First-principles data

Formula	Space group	Method	Result
Cl$_6$K$_2$NaSm	P2$_1$/c, no. 14	r²SCAN+rVV10 shifted to the HSE06 gap	long-wavelength limit of the optical refractive index n$_∞$ 1.65; electronic part of the relative permittivity (ε$_{el}$) 2.72; index of refraction at 589 nm 1.67; birefringence Δn at long wavelengths 0.004; birefringence at 589 nm 0.004; Abbe value 43
Cl$_6$MoNaTl	P-31c, no. 163	r²SCAN+U+rVV10 shifted to the HSE06 gap	long-wavelength limit of the optical refractive index n$_∞$ 1.94; electronic part of the relative permittivity (ε$_{el}$) 3.78; index of refraction at 589 nm 2.02; birefringence Δn at long wavelengths 0.002; birefringence at 589 nm 0.088; E$_{onset}$ (direct absorption, α = 1/μm) 1.64 eV
AuHo$_3$O$_6$	P-1, no. 2	r²SCAN shifted to the HSE06 gap	long-wavelength limit of the optical refractive index n$_∞$ 2.10; electronic part of the relative permittivity (ε$_{el}$) 4.41; index of refraction at 589 nm 2.16; birefringence Δn at long wavelengths 0.277; birefringence at 589 nm 0.326; Abbe value 25
CaGe2S4	Pnma	r²SCAN shifted to the HSE06 gap	long-wavelength limit of the optical refractive index n$_∞$ 2.52; electronic part of the relative permittivity (ε$_{el}$) 6.34; index of refraction at 589 nm 2.73; birefringence Δn at long wavelengths 0.128; birefringence at 589 nm 0.146; E$_{onset}$ (direct absorption, α = 1/μm) 2.57 eV
CrInO$_4$	Cmcm, no. 63	r²SCAN+U shifted to the HSE06 gap	long-wavelength limit of the optical refractive index n$_∞$ 2.07; electronic part of the relative permittivity (ε$_{el}$) 4.27; index of refraction at 589 nm 2.16; birefringence Δn at long wavelengths 0.111; birefringence at 589 nm 0.130; E$_{onset}$ (direct absorption, α = 1/μm) 2.30 eV
CdCs$_2$F$_4$	I4/mmm, no. 139	r²SCAN shifted to the HSE06 gap	long-wavelength limit of the optical refractive index n$_∞$ 1.53; electronic part of the relative permittivity (ε$_{el}$) 2.35; index of refraction at 589 nm 1.54; birefringence Δn at long wavelengths 0.004; birefringence at 589 nm 0.005; Abbe value 75
Bi$_2$InO$_6$Sc	R3, no. 146	r²SCAN shifted to the HSE06 gap + SOC	long-wavelength limit of the optical refractive index n$_∞$ 2.25; electronic part of the relative permittivity (ε$_{el}$) 5.06; index of refraction at 589 nm 2.35; birefringence Δn at long wavelengths 0.068; birefringence at 589 nm 0.088; Abbe value 16
boron diselenide	P2$_1$/c, no. 14	r²SCAN+rVV10 shifted to the HSE06 gap	long-wavelength limit of the optical refractive index n$_∞$ 2.33; electronic part of the relative permittivity (ε$_{el}$) 5.42; index of refraction at 589 nm 2.48; birefringence Δn at long wavelengths 0.785; birefringence at 589 nm 0.943; E$_{onset}$ (direct absorption, α = 1/μm) 3.05 eV